DFT results

- AgCuSi2Y (I-4m2, No. 119): DFT-HSE06 elastic constant C33 201.4 GPa, elastic constant C44 84.07 GPa, Poisson's ratio (Hill average) 0.238, longitudinal speed of sound in a polycrystal 5.735 km/s, transverse speed of sound in a polycrystal 3.365 km/s, elastic Debye temperature 430.7 K
- Al6AuBa2Cu (R-3m, No. 166): DFT-PBEsol elastic constant C33 103.2 GPa, elastic constant C44 24.74 GPa, Poisson's ratio (Hill average) 0.286, longitudinal speed of sound in a polycrystal 4.481 km/s, transverse speed of sound in a polycrystal 2.452 km/s, elastic Debye temperature 286.6 K
- PRu2SiSr (I4mm, No. 107): DFT-PBEsol elastic constant C33 94.38 GPa, elastic constant C44 75.79 GPa, Drude plasma energy (mean over directions) 4.067 eV, Drude plasma energy (in the basal plane) 3.687 eV, Drude plasma energy (along c) 4.737 eV, resistivity times mean free path, ρλ (mean over directions) 15.62 10⁻¹⁶ Ω m²
- AgLu2Pd (P4/mmm, No. 123): DFT-PBEsol elastic constant C33 122.3 GPa, elastic constant C44 43.37 GPa, Poisson's ratio (Hill average) 0.328, longitudinal speed of sound in a polycrystal 3.558 km/s, transverse speed of sound in a polycrystal 1.798 km/s, elastic Debye temperature 219.3 K
- Br5InK4 (I4/m, No. 87): DFT-PBEsol elastic constant C33 38.92 GPa, elastic constant C44 4.33 GPa, Poisson's ratio (Hill average) 0.299, longitudinal speed of sound in a polycrystal 2.899 km/s, transverse speed of sound in a polycrystal 1.553 km/s, elastic Debye temperature 157.9 K
- RaPbSe2 (R-3m): DFT-PBEsol elastic constant C33 64.00 GPa, elastic constant C44 36.10 GPa, Poisson's ratio (Hill average) 0.287, longitudinal speed of sound in a polycrystal 3.165 km/s, transverse speed of sound in a polycrystal 1.731 km/s, elastic Debye temperature 178.8 K
- AlO2SY (P4mm, No. 99): DFT-PBEsol elastic constant C33 176.6 GPa, elastic constant C44 47.89 GPa, Poisson's ratio (Hill average) 0.268, longitudinal speed of sound in a polycrystal 7.222 km/s, transverse speed of sound in a polycrystal 4.064 km/s, elastic Debye temperature 553.4 K
- Al6Ba2CuPd (R-3m, No. 166): DFT-PBEsol elastic constant C33 113.2 GPa, elastic constant C44 34.73 GPa, Poisson's ratio (Hill average) 0.245, longitudinal speed of sound in a polycrystal 5.077 km/s, transverse speed of sound in a polycrystal 2.949 km/s, elastic Debye temperature 346.6 K
- Co2Ge2Pb (P-3m1, No. 164): DFT-PBEsol elastic constant C33 319.0 GPa, elastic constant C44 42.52 GPa, Poisson's ratio (Hill average) 0.418, longitudinal speed of sound in a polycrystal 3.922 km/s, transverse speed of sound in a polycrystal 1.473 km/s, elastic Debye temperature 198.1 K
- BIn2NZr4 (P-3m1, No. 164): DFT-PBEsol elastic constant C33 218.9 GPa, elastic constant C44 75.95 GPa, Poisson's ratio (Hill average) 0.243, longitudinal speed of sound in a polycrystal 5.587 km/s, transverse speed of sound in a polycrystal 3.254 km/s, elastic Debye temperature 409.1 K
- NbTa2W3 (P-3m1, No. 164): DFT-PBEsol elastic constant C33 357.8 GPa, elastic constant C44 87.53 GPa, Drude plasma energy (mean over directions) 7.566 eV, Drude plasma energy (in the basal plane) 7.648 eV, Drude plasma energy (along c) 7.398 eV, resistivity times mean free path, ρλ (mean over directions) 6.931 10⁻¹⁶ Ω m²
- Mo3N4Zr3 (R32, No. 155): DFT-PBEsol elastic constant C33 400.5 GPa, elastic constant C44 134.1 GPa, Poisson's ratio (Hill average) 0.297, longitudinal speed of sound in a polycrystal 7.243 km/s, transverse speed of sound in a polycrystal 3.893 km/s, elastic Debye temperature 558.5 K